Simulation summary

compound; space group; system; method; remark; result
α-cristobalite SiO2(101) with 4.9 single silanols per nm²; -; band of the Si-O stretch of OH bonded to Hf and Si (one mode per cell) at the reacting site after the step O-H* + Hf(NEtMe)4 → O-Hf(NEtMe)3* + HNEtMe, 1.6 nm² cell; r²SCAN+rVV10; "such values missed their lab check in r2SCAN+rVV10; the product may have lower forms"; "harmonic wavenumber 876 cm-1; harmonic wavenumber with D in place of H 874 cm-1"
a-HfO₂ with 6.7 surface OH sites per nm²; -; band of the torsion of OH bonded to Hf (one mode per cell) at the reacting site before the step O-H* + HfCl4 → O-HfCl3* + HCl, 1.2 nm² supercell; DFT-PBEsol; "such values missed their lab check in r2SCAN+rVV10; one small patch, and a learned potential made the glass"; harmonic wavenumber 706 cm-1
a-InGaZnO₄ with 6.9 surface OH sites per nm²; -; "band of the Hf-Cl stretch of Cl bonded to Hf (the higher in wavenumber of 2 such; one mode per cell) at the reacting site before the step O-H* + O-HfCl3* → (O)2HfCl2* + HCl (earlier: HfCl4 binds at O-H and loses Cl as HCl), 1.2 nm² supercell"; rev-vdW-DF2; "such values missed their lab check in r2SCAN+rVV10; one small patch, and a learned potential made the glass"; harmonic wavenumber 377 cm-1
(2×1) reconstruction of clean Si(001); -; "band of the As-H stretch of AsH2 bonded to Si (the lower in wavenumber of 2 such; one mode per cell) at the reacting site after the step AsH3(g) → AsH2* + H* (at the two atoms of one dimer (bare Si and bare C)), 2.4 nm² supercell"; DFT-PBEsol; the product may have lower forms; harmonic wavenumber 2038 cm-1
bare Ru(0001); -; band of the symmetric Ru-Si stretch of SiH bonded to three Ru (one mode per cell) at the reacting site before the step SiH3* → SiH2* + H* (earlier: SiH4 dissociates at its bond to H), 1.0 nm² cell; r²SCAN+rVV10; "such values missed their lab check in r2SCAN+rVV10; other bonds also changed, which the equation doesn't show"; harmonic wavenumber 410 cm-1
hydroxyl-terminated α-Al₂O₃(0001) (15.3 μ-OH/nm²); -; "band of the bend of CH bonded to two C (mixed with the C-C stretch of CH bonded to two C; the 4th highest in wavenumber of 9 such; one mode per cell) at the reacting site after the step O-H* + SiPh(OMe)3 → O-SiPh(OMe)2* + MeOH, 1.4 nm² supercell"; rev-vdW-DF2; "such values missed their lab check in r2SCAN+rVV10; the product may have lower forms"; harmonic wavenumber 1067 cm-1
β-Si₃N₄(0001) functionalized with NH₂ at 6.0/nm² and NH at 6.0/nm²; -; band of the antisymmetric C-H stretch of CH3 bonded to O (4 modes per cell) at the reacting site after the step N-H* + Si(nPr)(OMe)3 → N-Si(nPr)(OMe)2* + MeOH, 1.5 nm² supercell; DFT-PBEsol; "such values missed their lab check in r2SCAN+rVV10; the product may have lower forms"; harmonic wavenumber (intensity-weighted mean) 2989 cm-1
hydroxyl-terminated MgO(111) (bridging OH, 13.1 nm⁻²); -; band of the O-H stretch of weakly hydrogen-bonded OH bonded to three Mg (2 modes per cell) at the reacting site after the step O-H* + Hf(NMe2)4 → O-Hf(NMe2)3* + HNMe2, 0.9 nm² supercell; rev-vdW-DF2; "such values missed their lab check in r2SCAN+rVV10; the product may have lower forms"; harmonic wavenumber (intensity-weighted mean) 3768 cm-1
clean (110) surface of molybdenum; -; "band of the wag of NH2 bonded to two Mo (mixed with the twist of NH2 bonded to two Mo; the lower in wavenumber of 2 such; one mode per cell) at the reacting site after the step N2H4 → NH2* + NH2* (N2H4 dissociates at its N-N bond), 1.1 nm² supercell"; r²SCAN+rVV10; "such values missed their lab check in r2SCAN+rVV10; the product may have lower forms"; "harmonic wavenumber 677 cm-1; harmonic wavenumber with D in place of H 517 cm-1"
bare GaN(10-10); -; band of the torsion of CH3 bonded to Si (one mode per cell) at the reacting site after the step SiMe3(NMe2) → SiMe3* + NMe2*, 1.0 nm² cell; r²SCAN+rVV10; the product may have lower forms; "harmonic wavenumber 329 cm-1; harmonic wavenumber with D in place of H 238 cm-1"
2×1-reconstructed (100) face of germanium with one hydrogen atom chemisorbed on every dimer atom; -; band of the antisymmetric N-C stretch of CH3 bonded to N (3 modes per cell) at the reacting site after the step Ge-H* + Hf(NMe2)4 → Ge-Hf(NMe2)3* + HNMe2, 1.3 nm² supercell; rev-vdW-DF2; the product may have lower forms; harmonic wavenumber (intensity-weighted mean) 1155 cm-1
hexagonal lanthanum oxide; P-3m1, No. 164; nearest-neighbor Ge_La–Al_La pair, charge -3, at a 4-fold site of O, C1 symmetry, local vibrational mode: the 2nd highest of 4, mainly a stretch of O-Al; DFT-r2SCAN; its lab check passed, but had no case like this; "harmonic wavenumber 681 cm-1; harmonic wavenumber (¹⁸O in place of ¹⁶O at an O 1.79 Å from the defect's Al) 657 cm-1"
zircon-type ZrSiO₄; -; Hᵢ center, charge +1, C1 symmetry, local vibrational mode: the 2nd highest of 4, a bend or wag of H across its bond to O; HSE06 at r²SCAN's lattice; -; harmonic wavenumber 1256 cm-1
wurtzite AlN; P63mc; Si on Al's site next to a vacancy of Al, charge 0, C1 symmetry, local vibrational mode: the only one, mainly a stretch of N-Si; RPBE at r²SCAN's lattice; -; harmonic wavenumber 954 cm-1
monoclinic zirconia; P2₁/c, No. 14; nearest-neighbor N_O–Mg_Zr pair, charge +3, at a 3-fold site of O, C1 symmetry, local vibrational mode: the 2nd highest of 3, mainly a stretch of O-N; PBEsol at r²SCAN's lattice; its lab check passed, but had no case like this; harmonic wavenumber 1206 cm-1
clean (110) surface of tungsten; -; gain peak (mostly the antisymmetric deformation of CH3 bonded to C) in the infrared difference spectrum (after less before, reacting groups only, field normal to the surface, 20 cm-1 line width) of the step EtSH → SEt* + H* (EtSH dissociates at a bond to H), 1.1 nm² supercell; r²SCAN+rVV10; "such values missed their lab check in r2SCAN+rVV10; the product may have lower forms"; harmonic wavenumber 1478 cm-1
hafnium silicate; I4₁/amd, No. 141; nearest-neighbor P_Si–B_Si pair, charge 0, Cs symmetry, local vibrational mode: the 3rd highest of 6, in a phonon gap; HSE06 at r²SCAN's lattice; its lab check passed, but had no case like this; harmonic wavenumber 839 cm-1
θ-TaN(0001), with a full layer of NH in the places of the next N; -; band of the N-H stretch of NH bonded to three Ta (12 modes per cell), 0.9 nm² supercell; r²SCAN+rVV10; "such values missed their lab check in r2SCAN+rVV10; an idealized termination"; "harmonic wavenumber (intensity-weighted mean) 3507 cm-1; anharmonic wavenumber (Morse estimate) 3335 cm-1; harmonic wavenumber with D in place of H 2567 cm-1"
wurtzite ZnO; P63mc; Cu on Zn's site next to Si on Zn's site, charge +1, C1 symmetry, local vibrational mode: the 2nd highest of 6; RPBE at r²SCAN's lattice; its lab check passed, but had no case like this; harmonic wavenumber 816 cm-1
4H-silicon carbide; -; nearest-neighbor Oᵢ–Be_Si pair, 4H polytype, charge 0, Cs symmetry, local vibrational mode: the 2nd highest of 2; PBEsol at r²SCAN's lattice; may lie within the host's longitudinal optical band; harmonic wavenumber (96-site cell, one k-point) 995 cm-1
C-type yttrium oxide; -; nearest-neighbor Oᵢ–Oᵢ pair, charge -2, C1 symmetry, local vibrational mode: the 2nd highest of 4; HSE06 at r²SCAN's lattice; "its lab check passed, but had no case like this; may lie within the host's longitudinal optical band"; harmonic wavenumber 642 cm-1
molybdenite (molybdenum disulfide); P6₃/mmc, No. 194; nearest-neighbor Ti_Mo–O_S pair, 2H polytype, at the measured lattice, charge -2, Cs symmetry, local vibrational mode: the 2nd highest of 3; DFT-r2SCAN; may lie within the host's longitudinal optical band; harmonic wavenumber 496 cm-1
p(2×2)-O on Ir(111) at a quarter monolayer in fcc hollows; -; "band of the scissor of CH2 bonded to two C (the higher in wavenumber of 2 such; one mode per cell) at the reacting site after the step Ru(EtCp)2 → C14H17Ru* + H* (Ru(EtCp)2 dissociates at a C-H bond of an ethyl's CH3), 1.0 nm² supercell"; r²SCAN+rVV10; "such values missed their lab check in r2SCAN+rVV10; the product may have lower forms"; harmonic wavenumber 1431 cm-1
2H-tungsten diselenide; -; nearest-neighbor V_Se–P_Se pair, 2H polytype, at the measured lattice, charge -1, C1 symmetry, local vibrational mode: the 3rd highest of 3; DFT-HSE06; may lie within the host's longitudinal optical band; harmonic wavenumber 325 cm-1